Simulation summary

At the PBE0-D3(BJ)/SMD//B3LYP-D4 level, acid hydrolysis of the Nb–O bond in the Nb2O5 cluster model NbO(OH)2-ONbO(OH)2 by aqueous H3O⁺ (3 additional explicit water molecules, 1 M etchant, hydrolysis) (remark: this method missed its lab check; the change with temperature is unreliable; rough, as its top isn't a saddle; the metal has fewer neighbors than in many solids, so may react far more easily than its film; the metal may hold too few waters; ωB97M-V's barriers on metals are below measured ones; forms with a further bridge, which can be much lower, were left out) shows a log10(k_Eyring/s⁻¹) per bond at 80 °C with 1 mol/L etchant of 5.4 and a log10(k_Eyring/s⁻¹) per bond at 160 °C with 1 mol/L etchant of 4.5.

At the r2SCAN-D4//ωB97X-D3(BJ) (ωB97X-V for some structures) level, the reaction MoOF4(g) + SiH3N(CH3)2(g) → MoO(N(CH3)2)F3(g) + SiH3F(g) (remark: not checked against measurements) shows an activation enthalpy ΔH‡ at 298 K for the singlet pathway from isolated reactants of -21.2 kJ/mol.

According to a collision-limit estimate on r2SCAN-D4//PBE0-D3(BJ), the gas-phase reaction [La(tBu)3]2 → 2 La(tBu)3 (remark: not checked against measurements) has a maximum possible log10 k∞ at 200 °C, k∞ in s⁻¹ of 5.5, a maximum possible log10 k∞ at 300 °C, k∞ in s⁻¹ of 8.4 and a maximum possible log10 k∞ at 400 °C, k∞ in s⁻¹ of 10.4.

According to B2GP-PLYP-D3(BJ)//ωB97X-D3(BJ), the gas-phase dissociative electron attachment e⁻ + W(NtBu)2(NMe2) → W(NtBu)(NMe2) + NtBu⁻ (remark: not checked against measurements; a ground state's spin is unsure) has a 0 K thermochemical limit for the reaction of 5.98 eV.

According to HISS + one-dimensional multiphonon theory with HSE06 coupling, the Sr_Hf defect in monoclinic HfO2 (space group P2_1/c) (μ_tot(q = -1) = 1 μB, μ_tot(q = -2) = 0 μB) (remark: one charge is never the lowest (negative U); the host also self-traps holes; from an extrapolated curve; near or past the s-wave limit, so it only shows fast capture; such values missed their lab check badly, and real capture can be far faster) has a direct multiphonon-emission cross section for valence-band hole capture at 300 K, q = -2 of 6.1e-14 cm².

At the r2SCAN+rVV10 level, single Mg atom on bicrystalline freestanding monolayer h-BN, 21.8° tilt boundary, 5-7 ring structure with B-B bonds (remark: this method missed its lab check) shows a binding energy at the global-minimum site with respect to the free atom, positive if bound of 0.24 eV, a relative energy of the permeation transition state (reference: isolated atom) of 4.35 eV, an energy at the most stable site relative to bulk Mg of 1.57 eV, a transition-state energy for passing through the sheet, relative to bulk Mg of 6.16 eV, a ΔE at the most stable site, relative to an adatom on the defect-free sheet of -0.10 eV and an energy difference between the penetration transition state and an adatom on the pristine sheet, positive if the transition state is higher of 4.49 eV.

According to DFT (r2SCAN), an O atom (of a hydroxyl; neighbours In at 2.22 Å (which has 6 O), In at 2.24 Å (6 O), In at 2.65 Å (6 O); H at 0.974 Å; 0.97 Å from the defect) at interstitial H (charge -1; as a hydroxyl; nearest metals Zn at 2.6 Å, In at 2.7 Å, In at 2.8 Å, Zn at 2.9 Å and In at 3.1 Å) in a-InZnO (In:Zn = 2:1) (remark: such values missed their lab check; a learned potential made the glass; it may ionize in a larger cell; metals trap two of the electrons, and in HSE06 such forms are almost never as stable as charge +1) has a ¹⁷O quadrupole coupling C_Q (eQV_zz/h) of -5.71 MHz and a quadrupolar asymmetry parameter ηQ of 0.07.

At the rev-vdW-DF2 level, the band of the antisymmetric C-H stretch of CH3 bonded to C (6 modes per cell) at the reacting site after the step O-H* + Hf(NEtMe)4 → O-Hf(NEtMe)3* + HNEtMe on low-cristobalite SiO2(101) (single-silanol coverage: 4.9 nm⁻²) (1.6 nm² supercell) (remark: such values missed their lab check in r2SCAN+rVV10; the product may have lower forms) shows an intensity-weighted harmonic frequency ΣI_iω_i/ΣI_i of 3007 cm-1.

At the PBE0-D4//rev-vdW-DF2 level, solid Ti(C5H5)2Cl2 (molecular crystal, space group P-1, 4 formula units per primitive cell, hypothetical packing copied from the Zr analogue) (remark: the same calculation in rev-vdW-DF2 missed its lab check on differences between like compounds; melting and decomposition are ignored; this method overstates metal-organics' vapor pressures, on average over tenfold) shows a log₁₀[p_vap(25 °C)/Pa] of -2.3, a log₁₀[p_vap(125 °C)/Pa] of 2.1, a log₁₀[p_vap(175 °C)/Pa] of 3.6, a log₁₀[p_vap(225 °C)/Pa] of 4.8 and an equilibrium sublimation temperature at p = 1 Torr of 397 K.

At the transition-state theory on r2SCAN+rVV10 level, the reaction [C6H13S]* + MoCl5 → Cl* + [C6H13S]MoCl4 at a full inhibitor layer of hexanethiol (bound by HexSH + OH* → C6H13S* + H2O; 4.5 per nm²) on amorphous Al2O3 surface with an OH density of 7.2 nm⁻² (lateral cell area 1.11 nm², under 10 Pa of gas) (remark: not checked against measurements; from a constrained structure, not a true saddle; one patch of a glass that a learned potential made; the separated products may be too high; the slab has a lower form; the top may be a constrained point on the way into the layer; with estimated vibrations) shows a base-10 logarithm of the per-site net rate in s⁻¹ at 250 °C, assuming no competing reactions of -5.1, a base-10 logarithm of the per-site net rate in s⁻¹ at 400 °C, assuming no competing reactions of -4.5 and a base-10 logarithm of the per-site net rate in s⁻¹ at 550 °C, assuming no competing reactions of -4.1.

According to DFT-PBEsol, polar orthorhombic (Pca21) ZrO2 with Ga on 6.25% of the cation sites and compensating vacancies on 1.56% of the O sites ((111) film at -1% biaxial strain, one quasi-random Zr30Ga2O63 cell, single domain, axis 1 the long one and 3 along the polarization as counted from fluorite) (remark: not checked against measurements; the polar phase is strongly distorted; functionals disagree widely) has a d33,eff of a clamped film along the film normal of -9.02 pm/V.

According to harmonic transition-state theory on r2SCAN+rVV10//rev-vdW-DF2, the dissociation of Ru(cyclo[CCHCHCHCHCH])(CHD)* into Ru(CHD)* and cyclo[CCHCHCHCHCH]* on the Ru(10-15) surface (chd: 1,3-cyclohexadiene) (remark: the same calculation in rev-vdW-DF2 missed its lab check on barriers) has a log10 of the rate constant of the forward reaction in s⁻¹ at 200 °C of -4.1, a log10 of the rate constant of the forward reaction in s⁻¹ at 300 °C of -1.2, a log10 of the rate constant of the forward reaction in s⁻¹ at 400 °C of 0.9 and a log10 of the reverse reaction rate per site in s⁻¹ at unit coverages and 300 °C of -4.6.

According to PBEsol on r2SCAN geometries, Si substituting for Ga at the I1 intrinsic stacking fault on (0001) in hexagonal GaN (gallium nitride) (space group P6_3mc) (defect charge of +1) (remark: not checked against measurements) has a dopant segregation energy at the site closest to the fault plane, taken from the side of the polar fault with the lower dopant energy, negative values meaning segregation is favored of 0.001 eV and a dopant segregation energy at the most favorable site near the fault, taken from the side of the polar fault with the lower dopant energy, negative values meaning segregation is favored of 0.002 eV.

At the r2SCAN on r2SCAN+rVV10 geometries level, reacted SiH3(NiPr2) (split into C6H15NSi (on Co) and 2 × H (on Co)) on bare Co(0001) surface (adsorption density 1.19 nm⁻²) (remark: other products may be lower) shows a work function of the adsorbate-covered surface of 3.70 eV.

At the rev-vdW-DF2 level, the reaction MoCp(CO)2(NO)* + O* → Mo(cyclo[CCHCHCHCH])(CO)2(NO)* + OH* on Mo(111) (remark: further bonds break past the saddle) shows a transition-state C–H bond length for the bond being broken of 1.40 Å, a H-O separation at the saddle point for the nascent bond of 1.24 Å, a ν_imag of the transition state (magnitude, slab frozen) of 1355 cm-1, a net adsorbate charge at the transition state from Bader analysis of -3.70 e and a zero-point energy correction to the forward activation energy of -0.14 eV.

At the transition-state theory on r2SCAN+rVV10 level, pyridine adsorbed on pristine Cu(111) (lateral cell area 0.88 nm², under 10 Pa of gas) shows a log10 of the equilibrium site occupancy (fraction of sites) by the intact molecule at 250 °C, neglecting reactions of -3.7.